1. orthorhombic Au3Zn2Al (space group Cmmm): SG4 formation energy -0.27 eV/atom
2. tetragonal BaAu2GaGe (space group I-4m2), (110) biaxial strain, ε∥ = -2.25%, ε⊥ = 0: r2SCAN average nearest-neighbour interatomic distance 2.778 Å, distance from germanium to the closest atom in its first coordination shell 2.599 Å, longest Ge bond length in the first coordination shell 2.599 Å
3. cubic MgNbRuNi (space group F-43m): rMS-RPBEl cell volume per atom 14.7 Å^3/atom
4. Mo2W5 (space group R-3m), on the lattice of Ta2W5: PBEsol DOS within ~0.2 eV of EF 0.519 states/eV per atom
5. TlScTe2 (space group R3m): HSE06 ρ 6.547 g/cm3, average nearest-neighbour interatomic distance 3.076 Å, cell length a 4.232 Å, c-axis length 24.75 Å, ⟨dNN⟩ (Sc site, 6-fold coordination) 2.946 Å
6. tetragonal V2Sn (space group I4/mmm), (100) biaxial strain, ε = -1%: HSE06 frequency of the lowest Γ-point optical mode (negative values denote imaginary frequencies) 183.5 cm^-1
7. tetragonal NaBaSeF (space group P4/nmm): N12 C33 51.53 GPa, C44 21.80 GPa, Poisson's ratio (Voigt–Reuss–Hill average) 0.277, longitudinal sound velocity vl (polycrystalline) 3.775 km/s, transverse elastic wave velocity in the polycrystal 2.097 km/s, Debye temperature from elastic constants 241.5 K
8. InGa4P5 (space group Imm2): r²SCAN+rVV10 theoretical lowest direct bandgap 1.786 eV